Simulation summary

Within r2SCAN+rVV10, the etch step (*Si)2(*SiH)SiH + H(g) → (*Si)2SiH2 + *SiH• (H• breaking the Si-Si dimer bond; biaxially strained by +2%) on Si(100)-(2×1), with one H on each dimer atom (1.23 nm² cell) is found to have a new Si-H bond length in the product of 1.50 angstrom.